Computed values

According to r²SCAN, an O vacancy with added NH near the interface of amorphous SiO2 on amorphous InGaZnO4 (3.3 Å into the amorphous InGaZnO4 from interface 1) (remark: one site in one model; includes a wider rearrangement of the stack; a lower structure may be missing; the passivant doesn't stay bonded at the defect; an unsure charge correction; not checked against measurements) has a passivation reaction energy (negative if exothermic) exchanging atoms with N2 molecules and H2 molecules, Fermi level at mid-gap of amorphous InGaZnO4 of 1.61 eV and an E_pass for NH3 passivation with H2 evolution, negative if exothermic, EF = midgap of amorphous InGaZnO4 of 2.60 eV.

According to HSE, V_O with NH added, near the amorphous HfO2/amorphous In2O3 interface (1.0 Å into the amorphous HfO2 from interface 1) (remark: one site in one model; a lower structure may be missing; the passivant doesn't stay bonded at the defect; its depth differs with its charge; not checked against measurements) has a passivation reaction energy (negative if exothermic) exchanging atoms with N2 molecules and H2 molecules, Fermi level at mid-gap of amorphous In2O3 of 0.22 eV and an E_pass for NH3 passivation with H2 evolution, negative if exothermic, EF = midgap of amorphous In2O3 of 1.34 eV.